free-standing (001) slab of tetragonal (P42/nmc) Hf0.5Zr0.5O2 with 6 cation layers, indexed on a 3.6 × 3.6 × 5.2 Å cell, Hf and Zr in alternate planes, at +1.5% biaxial strain, bare / LDA on r2SCAN+rVV10 geometries (remark: not checked against measurements; it may have no barrier to the lower form; only metastable) / surface energy γ (mean of both faces, relative to the equally strained crystal): 1.61 J/m2 / E − E_bulk(monoclinic P21/c, unstrained): 585.1 meV per cation / magnitude of the vacuum potential step across the slab: 0.00 eV
free-standing SnO2 in the rutile structure (P42/mnm, (100) slab, thickness = 6 cation layers), 2×1 cell, with 1 × (3 O replaced by 2 N) on each face per 30 Å² cell / one-shot HSE06 on r2SCAN+rVV10 orbitals and geometries (remark: not checked against measurements) / surface energy γ (mean of both faces, relative to the crystal and free NH3 and H2O at 0 K): 3.27 J/m2 / energy relative to the bulk rutile (P42/mnm) phase and free NH3 and H2O at 0 K: 1032.3 meV per cation / reaction energy per 3 O replaced by 2 N in the bare film, consuming NH3 and releasing H2O (negative if favorable): 3.645 eV / IE shift vs. bare film (from bulk Ev, avg. of both faces): -1.42 eV
a free-standing (100) film of 6 cation layers cut from cubic (fluorite, Fm-3m) CeO2, with 1 × (O replaced by NH) on each face per 29 Å² cell / one-shot HSE06 on r2SCAN+rVV10 orbitals and geometries (remark: not checked against measurements) / surface energy γ (mean of both faces, relative to the crystal and free NH3 and H2O at 0 K): 2.17 J/m2 / energy relative to the bulk cubic (fluorite, Fm-3m) phase and free NH3 and H2O at 0 K: 665.4 meV per cation / surface functionalization energy per O replaced by NH (from the bare film, reactant NH3, byproduct H2O, negative if downhill): 1.217 eV
rhodium metal (Rh) (space group #225), crystal surface cut parallel to the (5 3 -1) plane, unreconstructed, vicinal to (110) / LDA on rescaled PBEsol geometries (remark: not checked against measurements) / surface energy γ: 3.21 J/m2
nickel disilicide (NiSi2), (375) face, fluorite structure, unreconstructed, terrace ending in a whole Si-Ni-Si layer, vicinal to (111), second lowest-energy edge termination in PBEsol at midway chemical potentials, whose least coordinated atom is Si with 5 neighbours, stoichiometric / LDA on rescaled PBEsol geometries (remark: not checked against measurements) / surface energy γ: 1.52 J/m2
a free-standing (010) film of 6 cation layers cut from brookite (Pbca) TiO2, indexed on a 9.2 × 5.4 × 5.1 Å cell, with 5 H2O taken up on each face per 47 Å² cell / one-shot HSE06 on r2SCAN+rVV10 orbitals and geometries (remark: the same calculation in r2SCAN+rVV10 missed its lab check) / surface energy γ (mean of both faces, relative to the crystal and free H2O at 0 K): -0.39 J/m2 / binding energy per adsorbed H2O relative to the pristine film (negative for favorable binding): -0.763 eV
Pbcn ZrO2 (011) slab in vacuum (7 cation layers), indexed on a 5.0 × 5.6 × 5.2 Å cell, bare / PBEsol on r2SCAN+rVV10 geometries (remark: not checked against measurements; the Pbcn crystal isn't quite a minimum; it may have no barrier to the lower form; only metastable) / surface energy γ (mean of both faces): 1.52 J/m2
8-cation-layer free-standing (001) slab of α-PbO2-structured GeO2 (Pbcn), indexed on a 4.3 × 5.3 × 4.8 Å cell, bare / PBEsol on r2SCAN+rVV10 geometries (remark: not checked against measurements) / surface energy γ (mean of both faces): 1.23 J/m2 / energy with the rutile-structured bulk (P42/mnm) taken as zero: 317.6 meV per cation